DFT results

| crystal | case | method | remark | reaction energy for Ge doping that consumes rutile GeO$_2$ and yields monoclinic HfO$_2$ [eV per Ge] | change in the vacuum level difference across the slab relative to the undoped slab (surface closer to the dopants minus surface farther away) [eV] |
|---|---|---|---|---|---|
| substrate-free Hf$_{0.5}$Zr$_{0.5}$O$_2$ film with a thickness of 6 cation layers, cut parallel to the (010) plane of the polar Pca21 crystal | polar axis c, Hf and Zr in alternate planes, 2×1 cell, bare, doped with 1 Ge for Hf per 53 Å² cell, dopants in the second cation layer | PBEsol on r²SCAN+rVV10 geometries | not checked against measurements | -0.166 | 0.14 |